At the r2SCAN+rVV10 level, a film of hexagonal ZrB2(0001) on tetragonal Cu2CdSiTe4(103) shows a smallest cross-interface atomic separation of 2.69 Å and an interface dipole Δ of 0.03 eV.
According to r2SCAN+rVV10, a film of cubic Fe(110) on tetragonal MgF2(100) has a smallest cross-interface atomic separation of 2.11 Å and an interface dipole Δ of 0.24 eV.
At the r2SCAN+rVV10 level, Pnma NiSi(111) on I4/mmm KAgO(110) shows a smallest cross-interface atomic separation of 1.83 Å and an interface dipole Δ of 2.70 eV.
According to r2SCAN+rVV10, Fd-3m YPt2(110) on Pna21 ZnSiN2(010) has a smallest cross-interface atomic separation of 2.16 Å and an interface dipole Δ of -0.73 eV.
At the r2SCAN+rVV10 level, a film of tetragonal WSi2(001) on tetragonal CuPN2(101) shows a smallest cross-interface atomic separation of 1.71 Å and an interface dipole Δ of -0.37 eV.
According to r2SCAN+rVV10, P4/nmm ZrSiS(001) on C2/c Y2MoO6(100) has a smallest cross-interface atomic separation of 2.19 Å and an interface dipole Δ of 0.64 eV.
At the r2SCAN+rVV10 level, C2/m TaSb2(001) on I4/mmm Ba2ZnN2(110) shows a smallest cross-interface atomic separation of 1.82 Å and an interface dipole Δ of 1.72 eV.
At the r2SCAN+rVV10 level, P6422 TaSi2(10-10) on Pm-3m SrTiO3(110) shows a smallest cross-interface atomic separation of 1.70 Å and an interface dipole Δ of -0.07 eV.
At the r2SCAN+rVV10 level, a film of tetragonal MoO2(100) on monoclinic Ni3Sn4(100) shows a smallest cross-interface atomic separation of 1.77 Å and a contact potential Vc of 2.00 eV.
At the r2SCAN+rVV10 level, a film of orthorhombic PtGe(011) on monoclinic Nb2O5(100) shows a smallest cross-interface atomic separation of 1.85 Å and an interface dipole Δ of -0.07 eV.
At the r2SCAN+rVV10 level, Pm-3m YbIn(100) on Pnna GeAsSe(001) shows a smallest cross-interface atomic separation of 2.65 Å and an interface dipole Δ of -2.02 eV.
According to r2SCAN+rVV10, a film of tetragonal In(001) on tetragonal ZrO2(001) has a smallest cross-interface atomic separation of 2.43 Å and an interface dipole Δ of -0.23 eV.
According to r2SCAN+rVV10, a film of cubic ScPd3(100) on tetragonal AlInAs2(100) [zincblende (110)] has a smallest cross-interface atomic separation of 2.45 Å and an interface dipole Δ of 0.06 eV.
According to r2SCAN+rVV10, P4/mmm FePd(100) on P6/mmm Li3N(10-10) has a smallest cross-interface atomic separation of 1.90 Å and an interface dipole Δ of 3.04 eV.
According to r2SCAN+rVV10, Im-3m Ra(100) on R-3m BaTiF6(10-10) has a smallest cross-interface atomic separation of 2.67 Å and an interface dipole Δ of -1.95 eV.
At the r2SCAN+rVV10 level, a film of cubic VTc(100) on tetragonal CaHCl(001) shows a smallest cross-interface atomic separation of 2.49 Å and an interface dipole Δ of 0.59 eV.